DFT results

Compound & Symmetry & System & Method & Volume [Å³/atom] \\
\hline
NaCuBi$_2$O$_2$Se$_2$ & P$\bar{4}$m2, #115 & - & PBEsol & 18 \\
Sc$_2$PSe & Pmmn, #59 & +1.5% (001) biaxial strain & r2SCAN & 20 \\